Computed values

InGaAl₂N₄ [#111], +2% biaxial strain in the (001) plane; r2SCAN+SOC; calculated bandgap energy 2.32 eV